Calculated properties

Sc4AuGaO in Cmcm, no. 63 by DFT-r2SCAN → electric field gradient V_zz at Au 49.1 ×10²¹ V/m², η_Q(Au) 0.06, Au quadrupolar coupling magnitude 649 MHz, highest ν_NQR(Au) 325 MHz
Zr3Au2Al in P4/mmm, no. 123 by DFT-r2SCAN → electric field gradient V_zz at Au -17.4 ×10²¹ V/m², η_Q(Au) 0.00, Au quadrupolar coupling magnitude 230 MHz, highest ν_NQR(Au) 115 MHz
K3Tl3MnBr8 in R-3m by r2SCAN + SOC → Mn orbital moment for magnetization along the c axis 0.012 μ_B, Mn orbital moment for magnetization along the a axis 0.012 μ_B
Fe4Pt5 in I4/mmm by r2SCAN + SOC → Fe orbital moment for magnetization along the c axis 0.074 μ_B, Fe orbital moment for magnetization along the a axis 0.075 μ_B